Within Boltzmann equation in r2SCAN, with Ta's mass set to 24.3, LiTaW2ON4 [P-6c2] (temperature: 300, mass of: Ta, mass: 24.3) is found to have an average phonon linewidth-to-frequency ratio at 300 K from the r2SCAN Boltzmann transport equation with the mass of one element modified of 1.18 %, a relative weight of four-phonon processes in the scattering of heat-conducting phonons at 300 K after changing the mass of one atomic species (r2SCAN Boltzmann transport) of 5.1 % and a κ-weighted median phonon MFP at 300 K with mass substitution on one element (Boltzmann transport, r2SCAN meta-GGA) of 91.6 nm.
Ru2B [P6_3/mmc] was studied in r²SCAN, where its formation energy equals -0.18 eV per atom.
Within r2SCAN+D4, As2Te2Se [R-3m] is found to have a formation energy of -0.04 eV per atom.
Within fully quasi-harmonic phonons in HSE06 (with r2SCAN's k-mesh correction), rutile hafnium dioxide is found to have a directionally averaged coefficient of linear thermal expansion at 300 K from HSE06 within the full quasiharmonic approximation of 2.9 ×10⁻⁶ K⁻¹. As measured, HfO2 (monoclinic, P21/c) has a linear thermal expansion coefficient of 6.5 10⁻⁶/K (273 to 673 K).
Within r²SCAN, BeZrN2 [P3m1] is found to have a computed energy band gap of 2.32 eV.
MgSn2S4 [Fd-3m] was studied in r2SCAN+rVV10, where its density equals 3.96 g/cm^3, its decomposition energy (negative if stable) equals 157 meV/atom, its atomization energy per atom equals 3.71 eV per atom and its total DOS at the Fermi energy equals 0.61 per eV per atom.
Mn2Sb2S5 [C2/m] was studied in PBEsol+U, on the structure from r2SCAN+rVV10, of the electrons alone, at long wavelengths, where its real part of the refractive index equals 3.973 and its birefringence Δn equals 1.444.
Within Boltzmann equation in the hybrid HSE06, ZrSiO4 [I41/amd] (temperature: 300) is found to have a mean phonon thermal conductivity at 300 K from Boltzmann transport with the HSE06 hybrid functional of 20.87 W/m·K, a phonon thermal conductivity κph in the direction where it is lowest, from the Boltzmann equation with HSE06 at 300 K of 19.42 W/m·K, a lattice thermal conductivity anisotropy ratio κ_max/κ_min at 300 K (BTE, HSE06) of 1.22, an average phonon linewidth-to-frequency ratio at 300 K from the Boltzmann transport equation with HSE06 of 0.90 % and a relative coherence contribution to the lattice thermal conductivity at 300 K (BTE, HSE06) of 2.00 %. Experiment gives it a thermal conductivity of 5.02 W/(m K) (zircon, ceramic, 298 K).
Na2LaAlS4 [I-42m] was studied in time-dependent r2SCAN, where its main EELS peak energy (TDDFT) equals 16.7 eV.
HgAl2SiAs4 [P-42m] was studied in r2SCAN+rVV10, where its density equals 5.21 g/cm^3, its decomposition energy (negative if stable) equals 79 meV/atom and its atomization energy per atom equals 3.43 eV per atom.
Bi4CuRh4SnIr3Te3Se8 [R3] was studied in r2SCAN+rVV10, where its volume equals 20.8 Å^3/atom.
Within r2SCAN+U, ZnNi4O8 [Imm2] is found to have a formation energy of -0.96 eV per atom.